Computed values

We ran HSE06 on r2SCAN geometries on an O atom (bonded to 2 In, 1 Ga and 1 Zn; 3.40 Å from the defect) at an O vacancy holding one H (charge -1; as H on metal; the missing O was bonded to 2 Ga and 1 Zn; nearest metals Ga at 1.9 Å, Zn at 2.5 Å, Ga at 2.9 Å, Ga at 3.1 Å and In at 3.6 Å) in amorphous form of InGaZnO4 (remark: such values missed their lab check; a learned potential made the glass; metals trap two of the electrons, and in HSE06 such forms are almost never as stable as charge +1; includes a lasting rearrangement of the glass; the sign means little, as η is near 1) and found that its nuclear quadrupole coupling constant C_Q of ¹⁷O is -3.05 MHz.

We ran LAK on r2SCAN geometries on an O atom (bonded to 3 In and 1 Zn at 1.98 to 2.46 Å) in non-crystalline In–Ga–Zn oxide with [In]:[Ga]:[Zn] = 5:1:3 (quenched sample no. 4, free of defects) (remark: such values missed their lab check; a learned potential made the glass; the sign means little, as η is near 1) and found that its nuclear quadrupole coupling constant C_Q of ¹⁷O is -2.69 MHz.

When an O atom (bonded to 1 Ga and 3 Zn; 3.04 Å from the defect) at an O vacancy holding one H (charge +1; as H on metal; the missing O was bonded to 2 Ga and 2 Zn; nearest metals Ga at 1.9 Å, Zn at 2.1 Å, Zn at 2.5 Å, Ga at 3.0 Å and Zn at 3.1 Å) in non-crystalline In–Ga–Zn oxide with [In]:[Ga]:[Zn] = 1:3:6 is calculated with LAK on r2SCAN geometries (remark: such values missed their lab check; a learned potential made the glass), the nuclear quadrupole coupling constant C_Q of ¹⁷O is -2.90 MHz.

When an O atom (bonded to 2 In and 2 Zn; 2.65 Å from the defect) at an O vacancy (charge 0; the missing O was bonded to 2 In and 1 Zn; nearest metals In at 1.7 Å, Zn at 1.8 Å, In at 1.9 Å, In at 3.3 Å and Zn at 3.3 Å) in amorphous In-Ga-Zn oxide (In:Ga:Zn = 3:1:1) is calculated with r²SCAN (remark: such values missed their lab check; a learned potential made the glass; it may ionize in a larger cell; includes a lasting rearrangement of the glass), the nuclear quadrupole coupling constant C_Q of ¹⁷O is -2.80 MHz and the asymmetry ηQ of the quadrupole coupling tensor is 0.69.

We ran r²SCAN on an O atom (bonded to 1 In and 2 Ga at 1.80 to 2.14 Å) in amorphous In-Ga-Zn oxide (In:Ga:Zn = 1:4:1) (defect-free, quenched sample 1) (remark: such values missed their lab check; a learned potential made the glass) and found that its nuclear quadrupole coupling constant C_Q of ¹⁷O is 5.47 MHz and its asymmetry ηQ of the quadrupole coupling tensor is 0.69.

We ran r²SCAN on an O atom (bonded to 1 Ga and 2 Zn at 1.79 to 1.94 Å) (the higher in coupling of 2 such) in non-crystalline In–Ga–Zn oxide with [In]:[Ga]:[Zn] = 1:3:2 (quenched sample no. 2, free of defects) (remark: such values missed their lab check; a learned potential made the glass) and found that its nuclear quadrupole coupling constant C_Q of ¹⁷O is 4.51 MHz and its asymmetry ηQ of the quadrupole coupling tensor is 0.72.